crystal  symmetry  functional  computed electronic band gap [eV]
CdInBr2F  P21/m  HSE06  3.1
Cr2LiO6Ta  R3  r²SCAN+U  3.0